Computed values

* bare cubic TaN(100), distorted, surface Ta atom (bonded to H and 5 N; 0.5 Å below the adsorbate-free surface's top heavy atom) beside reacted AsH3 (split into AsH2 (on Ta) and H (on Ta)), coverage 0.65 per nm²: RPBE ΔSCF on r2SCAN+rVV10 geometries (remark: its lab check passed, but had no case like this; the thin slab distorts; the surface is metastable, as it has a lower form; the slab is probably too thin, so it may be 0.4 eV off; other products may be lower) ΔBE(Ta 4f7/2) vs. the substrate peak -0.25 eV